{"formula": "Li4Ba3Sb4", "sg": "Immm", "xc": "HSE06+SOC", "Seebeck coefficient at zero doping and T = 300 K [uV/K]": -14, "Seebeck coefficient at zero doping and T = 600 K [uV/K]": -5, "Seebeck coefficient at zero doping and T = 900 K [uV/K]": -7}
{"formula": "HfMgN4Sc2", "sg": "P2/m, No. 10", "xc": "HSE06+SOC", "Seebeck coefficient at zero doping and T = 600 K [uV/K]": -300, "Seebeck coefficient at zero doping and T = 900 K [uV/K]": -220}
{"formula": "orthorhombic PdS2", "xc": "HSE06+SOC", "Seebeck coefficient at zero doping and T = 600 K [uV/K]": -39, "Seebeck coefficient at zero doping and T = 900 K [uV/K]": -8}
{"formula": "pyrite-type As2Si", "sg": "Pa-3, No. 205", "xc": "HSE06+SOC", "Seebeck coefficient at zero doping and T = 300 K [uV/K]": 6, "Seebeck coefficient at zero doping and T = 600 K [uV/K]": 11, "Seebeck coefficient at zero doping and T = 900 K [uV/K]": 12}
{"formula": "Tl2Pt2O7", "sg": "Fd-3m", "xc": "HSE06+SOC", "Seebeck coefficient at zero doping and T = 900 K [uV/K]": -570}
{"formula": "ordered Cd0.75Zn0.25Te", "sg": "I-42m, No. 121", "xc": "r2SCAN+SOC", "Seebeck coefficient at zero doping and T = 600 K [uV/K]": -614, "Seebeck coefficient at zero doping and T = 900 K [uV/K]": -399}
{"formula": "Ba2Mg2As2O", "sg": "C2/m", "xc": "r2SCAN+SOC", "undoped Seebeck coefficient along the best-conducting direction at 900 K [uV/K]": -470, "Seebeck coefficient α without doping (second most conductive axis, T = 900 K) [uV/K]": -592, "intrinsic S at T = 900 K along the principal axis with the smallest σ [uV/K]": -589}
{"formula": "antiperovskite AlCEr3", "xc": "HSE06 hybrid DFT", "Seebeck coefficient at zero doping and T = 300 K [uV/K]": -29, "Seebeck coefficient at zero doping and T = 600 K [uV/K]": -31, "Seebeck coefficient at zero doping and T = 900 K [uV/K]": -25}
{"formula": "Cu2GeMgSe4", "sg": "I-42m, No. 121", "xc": "r2SCAN+SOC", "remark": "The undoped crystal's own electrons and holes change the coefficient by 10 μV/K or more up to 10¹⁸ per cm³ at 600 K and up to 10¹⁹ at 900 K, and the second set's often at heavier doping and lower temperature too. Those values, of which some even have their sign reversed, hang on the gap, and on giving electrons and holes the same relaxation time. r2SCAN usually makes a gap too narrow. HSE06 gives these bands a gap of 1.15 eV", "Seebeck coefficient at zero doping and T = 300 K [uV/K]": -540, "Seebeck coefficient at zero doping and T = 600 K [uV/K]": -250, "Seebeck coefficient at zero doping and T = 900 K [uV/K]": -151}
{"formula": "ordered Mg0.25Hg0.75Se", "sg": "P-43m, No. 215", "xc": "r2SCAN+SOC", "remark": "The undoped crystal's own electrons and holes change the coefficient by 10 μV/K or more up to 10¹⁸ per cm³ at 300 K, up to 10¹⁹ at 600 K and up to 10²⁰ at 900 K, and the second set's often at heavier doping and lower temperature too. Those values, of which some even have their sign reversed, hang on the gap, and on giving electrons and holes the same relaxation time. r2SCAN usually makes a gap too narrow. HSE06 gives these bands a gap of 0.65 eV", "Seebeck coefficient at zero doping and T = 300 K [uV/K]": -312, "Seebeck coefficient at zero doping and T = 600 K [uV/K]": -160, "Seebeck coefficient at zero doping and T = 900 K [uV/K]": -115}
{"formula": "ordered In0.25Al0.75Sb", "sg": "P-43m, No. 215", "xc": "HSE06+SOC", "Seebeck coefficient at zero doping and T = 600 K [uV/K]": -79, "Seebeck coefficient at zero doping and T = 900 K [uV/K]": -61}
{"formula": "AlBiHf2Pd2", "sg": "I-42d, No. 122", "xc": "HSE06+SOC", "intrinsic Seebeck coefficient along the a axis at room temperature [uV/K]": -403, "intrinsic Seebeck coefficient along the a axis at 600 K [uV/K]": -187, "intrinsic Seebeck coefficient along the a axis at 900 K [uV/K]": -136, "Seebeck tensor component S_cc at room temperature without doping [uV/K]": 224, "Seebeck tensor component S_cc at 600 K without doping [uV/K]": -8, "Seebeck tensor component S_cc at 900 K without doping [uV/K]": -50}
{"formula": "As3Ge2PZn2", "sg": "C2, No. 5", "xc": "HSE06+SOC", "undoped Seebeck coefficient along the best-conducting direction at 900 K [uV/K]": -368, "Seebeck coefficient α without doping (second most conductive axis, T = 900 K) [uV/K]": -335, "intrinsic S at T = 900 K along the principal axis with the smallest σ [uV/K]": -240}
{"formula": "AuPS4", "sg": "P-1", "xc": "HSE06+SOC", "undoped Seebeck coefficient along the best-conducting direction at 900 K [uV/K]": -424, "Seebeck coefficient α without doping (second most conductive axis, T = 900 K) [uV/K]": -164, "intrinsic S at T = 900 K along the principal axis with the smallest σ [uV/K]": 784}
{"formula": "S3SbY", "sg": "P21/m, No. 11", "xc": "HSE06+SOC", "Seebeck coefficient at zero doping and T = 900 K [uV/K]": -37}
{"formula": "N2NaNb", "sg": "R-3m, No. 166", "xc": "HSE06+SOC", "Seebeck coefficient at zero doping and T = 900 K [uV/K]": 228}
{"formula": "ScSe2", "sg": "C2/m, No. 12", "xc": "HSE06+SOC", "Seebeck coefficient at zero doping and T = 600 K [uV/K]": 33, "Seebeck coefficient at zero doping and T = 900 K [uV/K]": 0}
{"formula": "ZnGaAlTe2Se2", "sg": "P1", "xc": "r2SCAN+SOC", "Seebeck coefficient at zero doping and T = 900 K [uV/K]": -150}
{"formula": "HfLa2N2S2", "sg": "I4/mmm, No. 139", "xc": "HSE06+SOC", "intrinsic Seebeck coefficient along the a axis at 900 K [uV/K]": -49, "Seebeck tensor component S_cc at 900 K without doping [uV/K]": -829}
{"formula": "beta1-AlCu3", "xc": "r2SCAN+SOC", "remark": "The undoped crystal's own electrons and holes change the coefficient by 10 μV/K or more up to 10²¹ per cm³ at 300 K, up to 10²¹ at 600 K and up to 10²¹ at 900 K, and the second set's often at heavier doping and lower temperature too. Those values hang on the overlap, and on giving electrons and holes the same relaxation time. r2SCAN can close a real gap", "Seebeck coefficient at zero doping and T = 300 K [uV/K]": 0, "Seebeck coefficient at zero doping and T = 600 K [uV/K]": 0, "Seebeck coefficient at zero doping and T = 900 K [uV/K]": 0}
{"formula": "2H-I2Pb", "sg": "P-3m1, No. 164", "xc": "r2SCAN+SOC", "Seebeck coefficient at zero doping and T = 900 K [uV/K]": -388}
{"formula": "SiTe", "sg": "Cmc21, No. 36", "xc": "r2SCAN+SOC", "remark": "The undoped crystal's own electrons and holes change the coefficient by 10 μV/K or more up to 10¹⁸ per cm³ at 600 K and up to 10¹⁹ at 900 K, and the second set's often at heavier doping and lower temperature too. Those values, of which some even have their sign reversed, hang on the gap, and on giving electrons and holes the same relaxation time. r2SCAN usually makes a gap too narrow. HSE06 gives these bands a gap of 0.91 eV", "Seebeck tensor component S_cc at room temperature without doping [uV/K]": -239, "Seebeck tensor component S_cc at 600 K without doping [uV/K]": -160, "Seebeck tensor component S_cc at 900 K without doping [uV/K]": -121}
{"formula": "Au2O4Zn", "sg": "I41/a, No. 88", "xc": "r2SCAN+SOC", "intrinsic Seebeck coefficient along the a axis at 900 K [uV/K]": 803, "Seebeck tensor component S_cc at 900 K without doping [uV/K]": -838}
{"formula": "hexagonal Na3Sb", "sg": "P63/mmc, No. 194", "xc": "r2SCAN+SOC", "remark": "The undoped crystal's own electrons and holes change the coefficient by 10 μV/K or more up to 10¹⁸ per cm³ at 900 K, and the second set's often at heavier doping and lower temperature too. Those values hang on the gap, and on giving electrons and holes the same relaxation time. r2SCAN usually makes a gap too narrow. HSE06 gives these bands a gap of 0.85 eV", "intrinsic Seebeck coefficient along the a axis at 600 K [uV/K]": -499, "intrinsic Seebeck coefficient along the a axis at 900 K [uV/K]": -344, "Seebeck tensor component S_cc at 600 K without doping [uV/K]": -713, "Seebeck tensor component S_cc at 900 K without doping [uV/K]": -480}